cubic lanthanum oxide, substitutional aluminum on the lanthanum site (Al(La)), Wyckoff 24d, CN = 6 (O), d_avg = 2.45 Å / HSE / Al–O nearest-neighbour bond length for charge +2: 1.80 Å / Al off-site displacement, q = +2: 0.64 Å / Al–O nearest-neighbour bond length for charge 0: 1.86 Å / Al off-site displacement, q = 0: 0.31 Å / Al–O nearest-neighbour bond length for charge -1: 1.82 Å / Al off-site displacement, q = -1: 0.76 Å